Computed values

| compound | symmetry | case | method | surface energy σ [J/m2] |
|---|---|---|---|---|
| LaMg4Pd (101) surface | Pmma | terminated by a half-occupied layer of Mg over La | r²SCAN | 0.9 |
| Zr5Te4 (310) surface | I4/m | terminated by Te (out of ZrTe) over Zr, Te, Zr (out of ZrTe) and Zr | r²SCAN | 0.7 |
| cuprite Cu2O (110) surface | - | terminated by a half-occupied layer of Cu over CuO | r²SCAN | 1.0 |
| AgCd2AlTe4 | I-42m | (001) surface, ending in half a plane of Cd over 2 Te | r2SCAN+rVV10 | 0.5 |
| La3BiO7 (001) surface | Cmcm | terminated by a half-occupied layer of LaBi over 2 O | r²SCAN | 1.0 |
| Y3Pt2Si2 | Cmcm | (021) surface, ending in half a plane of Pt over Y | r²SCAN | 1.4 |
| Sr13Rh2 (132) surface | P-1 | terminated by 2 Sr over Sr9Rh2 | r²SCAN | 0.4 |
| PtSi (100) surface | P4/nmm | terminated by a half-occupied layer of PtSi over PtSi | r²SCAN | 1.2 |
| X1-Gd2SiO5 (10-1) surface | - | terminated by O over 2 O | r²SCAN | 0.9 |
| Pd2Si | Pnma | (100) surface, ending in Pd over Pd and 2 Si | r²SCAN | 1.5 |
| Ti6Sn2N (10-10) surface | P-3m1 | terminated by TiSn over 2 Ti | r²SCAN | 1.5 |
| Sr2Rh5B4 (111) surface | Fmmm | terminated by a half-occupied layer of Rh over Sr | r²SCAN | 1.7 |